Simulation summary

antipolar o-HfO2 (001) film (Pbca, freestanding, 6 cation layers thick), orientation given for a 10.0 × 5.2 × 5.0 Å bulk cell, uncapped, lanthanum doping in the second cation plane, 2 La in place of Hf with 1 oxygen vacancy per 52 Å² cell | one-shot HSE06 on r²SCAN+rVV10 orbitals and geometries (remark: not checked against measurements; includes a lasting rearrangement of the host) | dopant solution energy (source: hexagonal La2O3, sink: monoclinic HfO2): 0.082 eV per La
isolated slab with 6 metal-atom layers built from bulk P42/nmc Hf0.5Zr0.5O2 in the (101) orientation, indexed on a 3.6 × 3.6 × 5.2 Å cell, Hf and Zr in alternate planes, bare, doped with 1 La for Hf and 1 F for O per 45 Å² cell, dopants in the second cation layer | one-shot HSE06 on r²SCAN+rVV10 orbitals and geometries (remark: not checked against measurements; includes a move of the F to the surface) | La solution energy with hexagonal La2O3 and HF as sources and monoclinic HfO2 and H2O as sinks: -1.159 eV per La
a free-standing (101) film of 6 cation layers cut from anatase (I41/amd) TiO2, 2×1 cell, bare, doped with 2 La for Ti and 1 O vacancy per 39 Å² cell, dopants in the outermost cation layer | r²SCAN on r²SCAN+rVV10 geometries (remark: not checked against measurements) | solution energy (taking up hexagonal La2O3 and giving off rutile TiO2): 0.322 eV per La | change in vacuum-level discontinuity on dopant incorporation (surface near the dopants minus remote surface): -1.05 eV
isolated slab with 6 metal-atom layers built from bulk P42/nmc ZrO2 in the (101) orientation, Miller indices for a 3.6 × 3.6 × 5.2 Å cell, 1×2 supercell, unpassivated, 2 La_Zr + 1 V_O per 91 Å² cell, dopants in the subsurface cation layer | r²SCAN on r²SCAN+rVV10 geometries (remark: not checked against measurements) | dopant solution energy (source: hexagonal La2O3, sink: monoclinic ZrO2): -0.395 eV per La | change in vacuum-level discontinuity on dopant incorporation (surface near the dopants minus remote surface): -0.85 eV